First-principles data

Formula	Space group	Functional	Result
TlHgO	C2/m	r²SCAN+rVV10	shortest Hg–O bond length 2.04 Å; shortest Tl–O bond length 2.40 Å
LiAgS	#67	r²SCAN + spin-orbit coupling	valence-band spin splitting Δ$_{v}$ 0.00 meV; spin-splitting coefficient α$_{VB}$ 0.00 eV Å; conduction-band spin splitting Δ$_{c}$ 0.00 meV; spin-splitting coefficient α for conduction electrons 0.00 eV Å
KCoVSe$_{3}$	#11	r²SCAN shifted to the HSE06 gap	refractive index at 589 nm in a direction 57° from the a axis 2.95; refractive index at 589 nm for light polarized along b 2.74; principal refractive index at 589 nm (axis inclined 33° to c) 2.64
KNa2TiF6	P1	r²SCAN+U	ΔH$_{f}$ -3.29 eV atom⁻¹
Y$_{2}$Pt$_{4}$ZnAl$_{3}$	#115	DFT (r2SCAN)	DOS(E$_{F}$) (with SOC) 0.45 per eV per atom; atomisation energy per atom including spin-orbit effects 5.21 eV atom⁻¹
CuGe$_{3}$Se$_{4}$	#31	DFT (r2SCAN)	shortest Cu–Se bond length 2.39 Å; shortest Ge–Se bond length 2.51 Å
orthorhombic Ba(H$_{2}$PO$_{4}$)$_{2}$	-	DFT (r2SCAN)	conduction-band density-of-states effective mass 0.51 m0; effective density of states in the conduction band at 300 K 9.1e+18 cm⁻³; CB1–CB2 separation 1.18 eV; effective mass (holes) 6.0 m0; m*$_{DOS}$,h 6.1 m0; 300 K effective density of valence-band states N$_{V}$ 3.8e+20 cm⁻³
orthorhombic molybdenum nickel boride	-	DFT (r2SCAN)	modulus of the nickel nuclear quadrupole coupling e²Qq/h 11.3 MHz; maximum nickel nuclear quadrupole resonance (NQR) frequency 6.03 MHz; V$_{zz}$ at the B nucleus 0.46 ×10²¹ V/m²; η of the EFG at B 0.52; modulus of the boron nuclear quadrupole coupling e²Qq/h 0.456 MHz; maximum boron nuclear quadrupole resonance (NQR) frequency 0.238 MHz
Sr$_{2}$Cu$_{12}$Zn$_{5}$	#166	DFT (r2SCAN)	bare intraband plasma frequency ħω_p 5.11 eV; minimum unscreened plasma energy over polarizations 4.85 eV; lowest plasmon energy 11.17 eV; −ε$_{1}$/ε$_{2}$ at 633 nm 1.9; absorptance averaged over the solar spectrum in the opaque limit 21 %; T$_{vis}$ of a 10 nm film 37 %
Na$_{3}$Zn$_{4}$F$_{12}$	#204	DFT (r2SCAN)	plasma frequency 1.74 eV; v$_{F}$,rms 2.34 ×10⁵ m/s; figure of merit ρ$_{0λ}$ 41.0 ×10⁻¹⁶ Ω m²; spin polarization of the current -87 %
W$_{2}$MoCr	#123	DFT (r2SCAN)	number of electrons in occupied 5d states per W atom 4.8; barycentre of the filled part of the W 5d band referenced to the Fermi energy -3.06 eV; number of electrons in occupied 4d states per Mo atom 5.3; barycentre of the filled part of the Mo 4d band referenced to the Fermi energy -3.02 eV; number of electrons in occupied 3d states per Cr atom 5.2; barycentre of the filled part of the Cr 3d band referenced to the Fermi energy -2.27 eV
Tl2SrMnCl6	R-3	r²SCAN+U+rVV10	conduction-band density-of-states effective mass 0.92 m0; effective density of states in the conduction band at 300 K 2.2e+19 cm⁻³; separation between the lowest conduction band and the next one of the same spin 0.27 eV; effective mass (holes) 31 m0; m*$_{DOS}$,h 20 m0; 300 K effective density of valence-band states N$_{V}$ 2.3e+21 cm⁻³